Calculated properties

| Crystal | System | Functional | Remark | Result |
|---|---|---|---|---|
| gas-phase formation of MoO2(SiH3)Cl and HCl from MoO2Cl2 and SiH4 by silylation | - | ωB97M-V//ωB97X-D3(BJ) | not checked against measurements | enthalpy of the singlet transition state relative to the separated reactants at 298 K 166.3 kJ/mol |
| the gas-phase reaction Si(NMe2)(OMe)3 → SiH(OMe)3 + MeN=CH2 | - | ωB97M-V//PBE0-D3(BJ) | not checked against measurements; a structure keeps a stray imaginary mode | ΔH^‡(298 K), single step 329.7 kJ/mol; Gibbs free energy of activation at 298 K and 1 bar (one step) 334 kJ/mol; Gibbs free energy of activation at 500 K and 1 bar (one step) 337 kJ/mol; Gibbs free energy of activation at 700 K and 1 bar (one step) 339 kJ/mol |
| gas-phase reaction Sn(NEt2)2 → Sn(NHEt)(NEt2) + C2H4 | - | CCSD(T)//PBE0-D3(BJ) | not checked against measurements | ΔH^‡(298 K), single step 251.3 kJ/mol |
| gas-phase reaction SiH3I → SiH2 + HI | - | RPBE//PBE0-D3(BJ) | the same calculation in ωB97M-V missed its lab check on main-group barriers; the saddle lies below the separated products | ΔH‡_298 (single step) 261.9 kJ/mol |
| gas-phase reaction W(OtBu)6 → W(OH)(OtBu)5 + Me2C=CH2 | - | ωB97M-V | not checked against measurements | ΔH^‡(298 K), single step 195.5 kJ/mol; Gibbs free energy of activation at 298 K and 1 bar (one step) 193 kJ/mol; Gibbs free energy of activation at 500 K and 1 bar (one step) 193 kJ/mol; Gibbs free energy of activation at 700 K and 1 bar (one step) 194 kJ/mol; ΔS‡ (298 K, 1 bar), one step 7 J/(mol K) |
| gas-phase abstraction Ru(CH2CHCHCH2)(PhEt) + H → Ru(cyclo[C(CHCH3)CHCHCHCHCH])(CH2CHCHCH2) + H2 | PhEt: ethylbenzene | PW6B95-D3(BJ)//ωB97X-D3(BJ) | the same calculation in ωB97M-V missed its lab check on activation energies | ΔH‡(298 K) relative to separated reactants on the doublet surface 9.1 kJ/mol |
| gas-phase reaction SnH3(NEt2) → SnH2 + HNEt2 | - | PBE0-D3(BJ) | not checked against measurements | ΔH^‡(298 K), single step 171.2 kJ/mol; ΔS‡ (298 K, 1 bar), one step -2 J/(mol K) |
| gas-phase reaction Si(NHMe)4 → SiH(NHMe)3 + HN=CH2 | - | ωB97M(2)//PBE0-D3(BJ) | not checked against measurements | ΔH^‡(298 K), single step 331.9 kJ/mol |
| gas-phase reaction PH2(SMe) → PH + MeSH | - | r²SCAN-D4//PBE0-D3(BJ) | not checked against measurements; the saddle lies below the separated products; the products need a change of spin | ΔH^‡(298 K), single step 210.8 kJ/mol |
| the gas-phase reaction HfI4 + B(OH)(OSiH3)2 → Hf(OB(OSiH3)2)I3 + HI | second reactant: a molecular model of boron's hydroxyl; surface modeled: silica | PW6B95-D3(BJ)//ωB97X-D3(BJ) | not checked against measurements; another of the model's groups binds in the highest saddle, which may lie too low | enthalpy of the singlet transition state relative to the separated reactants at 298 K 2.9 kJ/mol |
| gas-phase reaction Hf(MeCp)2Me(OMe) + NH3 → Hf(MeCp)2(NH2)(OMe) + CH4 | - | ωB97M(2)//PBE0-D3(BJ) | not checked against measurements; the barrier from the reactants' complex may be much higher | enthalpy of activation at 298 K (one step, relative to separated reactants) 100.9 kJ/mol |
| gas-phase reaction Si(OEt)4 + NH3 → Si(NH2)(OEt)3 + EtOH | - | ωB97M(2)//PBE0-D3(BJ) | not checked against measurements; the barrier from the reactants' complex may be much higher | enthalpy of activation at 298 K (one step, relative to separated reactants) 120.7 kJ/mol |
| gas-phase reaction MnCp2 + NH3 → MnCp(NH2) + CpH | - | PBE0-D3(BJ) | not checked against measurements; the saddle lies below the separated products; a ground state's spin is unsure; the barrier from the reactants' complex may be much higher | enthalpy of activation at 298 K (one step, relative to separated reactants) 56.3 kJ/mol; Eyring activation entropy of one step at 298 K and 1 bar, with separated reactants as reference -163 J/(mol K) |
| the gas-phase reaction SiH3(NSi2H6) → SiH(NSi2H6) + H2 | NSi2H6: disilylamido | PBE0-D3(BJ) | the same calculation in ωB97M-V missed its lab check | ΔH^‡(298 K), single step 243.1 kJ/mol; ΔS‡ (298 K, 1 bar), one step 10 J/(mol K) |
| gas-phase reaction HfCpEt3 → HfCpHEt2 + C2H4 | - | ωB97M-V | not checked against measurements; the saddle lies below the separated products | ΔH^‡(298 K), single step 109.6 kJ/mol; Gibbs free energy of activation at 298 K and 1 bar (one step) 122 kJ/mol; Gibbs free energy of activation at 500 K and 1 bar (one step) 128 kJ/mol; Gibbs free energy of activation at 700 K and 1 bar (one step) 133 kJ/mol; ΔS‡ (298 K, 1 bar), one step -42 J/(mol K) |
| the gas-phase reaction MoOCl4 + Si(OH)(CH3)(OSiH3)2 → MoO(OSi(CH3)(OSiH3)2)Cl3 + HCl | second reactant: a molecular model of a silanol beside a methyl; surface modeled: a low-k organosilicate | PW6B95-D3(BJ)//ωB97X-D3(BJ) | not checked against measurements | enthalpy of the singlet transition state relative to the separated reactants at 298 K -8.0 kJ/mol |
| gas-phase reaction Si(NMe2)3(OEt) → Si(NMe2)3(OH) + C2H4 | - | CCSD(T)//PBE0-D3(BJ) | not checked against measurements | ΔH^‡(298 K), single step 271.0 kJ/mol |
| gas-phase reaction SbH2(iPr) → SbH + C3H8 | - | ωB97M(2)//PBE0-D3(BJ) | not checked against measurements; the products need a change of spin | ΔH^‡(298 K), single step 173.6 kJ/mol |
| the gas-phase protolysis MoCp(CO)2(NO) + N2H4 → Mo(NH2NH)(CO)2(NO) + CpH | - | r²SCAN-D4//ωB97X-D3(BJ) | the same calculation in ωB97M-V missed its lab check on activation energies; the saddle lies below the separated products | enthalpy of the singlet transition state relative to the separated reactants at 298 K 85.7 kJ/mol |
| gas-phase formation of SiCl3OCH3 and H2 from SiHCl3 and CH3OH by protonolysis | - | r²SCAN-D4//ωB97X-D3(BJ) | the same calculation in ωB97M-V missed its lab check on activation energies | enthalpy of the singlet transition state relative to the separated reactants at 298 K 100.6 kJ/mol |
| the gas-phase reaction MoI3 + NH3 → MoI2(NH2) + HI | - | ωB97M-V//PBE0-D3(BJ) | not checked against measurements; the barrier from the reactants' complex may be much higher | enthalpy of activation at 298 K (one step, relative to separated reactants) 64.3 kJ/mol; one-step free-energy barrier at T = 298 K and p = 1 bar, measured from the isolated reactants 103 kJ/mol; one-step free-energy barrier at T = 500 K and p = 1 bar, measured from the isolated reactants 131 kJ/mol; one-step free-energy barrier at T = 700 K and p = 1 bar, measured from the isolated reactants 158 kJ/mol |
| gas-phase reaction HN(CH3)2 + cyclo[OSiH2OSiH2] → CH3N(CH3)SiH2OSiH2OH | second reactant: a molecular model of a siloxane ring of two Si; surface modeled: silica | CCSD(T)//ωB97X-D3(BJ) | not checked against measurements | enthalpy of the singlet transition state relative to the separated reactants at 298 K 3.7 kJ/mol |
| gas-phase reaction RuCpEt(CO)2 + NH3 → RuCp(NH2)(CO)2 + C2H6 | - | ωB97M-V//PBE0-D3(BJ) | not checked against measurements; the barrier from the reactants' complex may be much higher | enthalpy of activation at 298 K (one step, relative to separated reactants) 253.9 kJ/mol; one-step free-energy barrier at T = 298 K and p = 1 bar, measured from the isolated reactants 296 kJ/mol; one-step free-energy barrier at T = 500 K and p = 1 bar, measured from the isolated reactants 326 kJ/mol; one-step free-energy barrier at T = 700 K and p = 1 bar, measured from the isolated reactants 355 kJ/mol |
| the gas-phase oxidative addition IrH(CO)3 + H2 → IrH3(CO)3 | - | CCSD(T)//ωB97X-D3(BJ) | the same calculation in ωB97M-V missed its lab check on activation energies; its basis overbinds saddles with such heavy atoms, so the barrier is probably too low | enthalpy of the singlet transition state relative to the separated reactants at 298 K 3.9 kJ/mol |
| the gas-phase reaction W((CH3)3CN)2(N(CH3)2)2 → WH((CH3)3CN)2(N(CH3)2) + CH3NCH2 | - | ωB97M-V//PBE0-D3(BJ) | this method missed its lab check on main-group barriers | ΔH‡_298 (single step) 209.3 kJ/mol |
| the gas-phase reaction CoCp(CO) + SiH3NHSiH3 → CoH(N(SiH3)2)Cp(CO) | second reactant: a molecular model of an imide bridge; surface modeled: silicon nitride | r²SCAN-D4//ωB97X-D3(BJ) | not checked against measurements | ΔH‡ (298 K, triplet path, vs. separated reactants) 94.3 kJ/mol |
| gas-phase reaction Bi(NiPr2)3 → Bi(NHiPr)(NiPr2)2 + propene | - | r²SCAN-D4//PBE0-D3(BJ) | not checked against measurements | ΔH^‡(298 K), single step 221.3 kJ/mol |
| gas-phase reaction BH2(NEt2) → BH + HNEt2 | - | ωB97M-V//PBE0-D3(BJ) | not checked against measurements; the saddle lies below the separated products; the program warned about an electronic state | ΔH^‡(298 K), single step 435.3 kJ/mol; Gibbs free energy of activation at 298 K and 1 bar (one step) 435 kJ/mol; Gibbs free energy of activation at 500 K and 1 bar (one step) 434 kJ/mol; Gibbs free energy of activation at 700 K and 1 bar (one step) 433 kJ/mol |
| gas-phase formation of MoO(SiCl3)Cl2 and HCl from MoOCl3 and SiHCl3 by silylation | - | PW6B95-D3(BJ)//ωB97X-D3(BJ) | not checked against measurements | ΔH‡(298 K) relative to separated reactants on the doublet surface 115.0 kJ/mol |
| gas-phase formation of SiHCl2OOH and HCl from SiHCl3 and H2O2 by protonolysis | - | PBE0-D3(BJ)//ωB97X-D3(BJ) | the same calculation in ωB97M-V missed its lab check on activation energies | enthalpy of the singlet transition state relative to the separated reactants at 298 K 73.2 kJ/mol |
| gas-phase reaction SiH3(NiPr2) → SiH2 + HNiPr2 | - | r²SCAN-D4//PBE0-D3(BJ) | not checked against measurements; the saddle lies below the separated products | ΔH^‡(298 K), single step 252.7 kJ/mol |
| gas-phase reaction MoCl5 + SiH3NHSiH3 → Mo(N(SiH3)2)Cl4 + HCl | second reactant: a molecular model of an imide bridge; surface modeled: silicon nitride | r²SCAN-D4//ωB97X-D3(BJ) (ωB97X-V for some structures) | not checked against measurements | ΔH‡(298 K) relative to separated reactants on the doublet surface 22.7 kJ/mol |